DFT results

Formula	Symmetry	Case	Method	Volume per atom [Å³ per atom]
orthorhombic ZrTaTi$_{6}$Si$_{8}$	Pmm2	external pressure of 8 GPa	DFT (PBEsol)	14.0